DFT results

Compound	Functional	Remark	E_b of the adatom relative to the free atom (negative = bound) [eV]
single Nb adatom on bare CoSi2(111), ending in a Si-Co-Si trilayer	rev-vdW-DF2	the same calculation in r2SCAN+rVV10 missed its lab check on metal adatoms	-7.623
a single Ge adatom on bare TaC(100)	rev-vdW-DF2	not checked against measurements	-3.997
a single Ti adatom on Rh(111) under 1.5% of biaxial compression	RPBE	the same calculation in r2SCAN+rVV10 missed its lab check on metal adatoms	-5.848
isolated Os adatom on Ru(0001)	DFT-PBEsol	the same calculation in r2SCAN+rVV10 missed its lab check on metal adatoms	-7.297
isolated Nb adatom on single-layer WSe2	rev-vdW-DF2	the same calculation in r2SCAN+rVV10 missed its lab check on metal adatoms; a closer site of lower spin may have been missed; the adatom is metastable, as it's lower once it enters or rearranges the surface	-1.993
single Ti adatom on 3% biaxially tensile-strained Ag(111)	DFT-PBEsol	the same calculation in r2SCAN+rVV10 missed its lab check on metal adatoms	-3.039
adsorbed Ti monomer on compressively strained W(110) (1.5%, biaxial)	r²SCAN+rVV10	this method missed its lab check on metal adatoms	-5.161
a single Y adatom on bare θ-TaN(0001), ending in Ta	RPBE	the same calculation in r2SCAN+rVV10 missed its lab check on metal adatoms	-4.768
isolated Pd adatom on Ta(100)	RPBE	the same calculation in r2SCAN+rVV10 missed its lab check on metal adatoms	-4.558
a single Sb adatom on 4H-SiC(0001), with one H on each top Si atom	rev-vdW-DF2	not checked against measurements; it has partly or wholly broken a bond of the surface	-1.236
a single Mg adatom on monolayer 1T-PtSe2	r²SCAN+rVV10	this method missed its lab check on metal adatoms	-0.989
a single Na adatom on bare Ge(100), with buckled dimers (p(2×2))	rev-vdW-DF2	the same calculation in r2SCAN+rVV10 missed its lab check on metal adatoms; it lies within the top layers, so is no ordinary adatom	-1.838
adsorbed Ag monomer on compressively strained Cu(111) (1.5%, biaxial)	r²SCAN+rVV10	this method missed its lab check on metal adatoms	-2.715
single fluorine adatom on a bare GaAs(110) surface	HSE06+D3(BJ)//r²SCAN+rVV10	not checked against measurements	-3.533
isolated Cl adatom on Re(0001)	r²SCAN+rVV10	not checked against measurements	-4.142
lone indium adatom on otherwise adsorbate-free β-Si3N4(0001)	HSE06+D3(BJ)//r²SCAN+rVV10	the same calculation in r2SCAN+rVV10 missed its lab check on metal adatoms; the adatom is metastable, as it's lower once it enters or rearranges the surface; the surface is metastable, as it has a lower form	-3.075
a single C adatom on bare NiAl(110)	r²SCAN+rVV10	not checked against measurements	-6.751
single chlorine adatom on a bare ZrN(100) surface	r²SCAN+rVV10	not checked against measurements; the program warned about an electronic state	-4.916
a single Zr adatom on Ti(0001)	r²SCAN+rVV10	this method missed its lab check on metal adatoms	-5.136
single Cu adatom on Al(111) with 0.25 ML In substituted into the top layer	RPBE	the same calculation in r2SCAN+rVV10 missed its lab check on metal adatoms; the adatom is metastable, as it's lower once it enters or rearranges the surface; the added element's arrangement is assumed	-2.635
single Co adatom on 1.5% biaxially tensile-strained Ir(111)	RPBE	the same calculation in r2SCAN+rVV10 missed its lab check on metal adatoms	-3.557
single Co adatom on a coherently strained Nb bilayer on a substrate of Mo(110)	r²SCAN+rVV10	this method missed its lab check on metal adatoms; functionals disagree on its spin; the added element's arrangement is assumed	-4.054
a single H adatom on monolayer MoSe2	r²SCAN+rVV10	not checked against measurements	-1.056
isolated Ag adatom on Au(111)	r²SCAN+rVV10	this method missed its lab check on metal adatoms	-2.534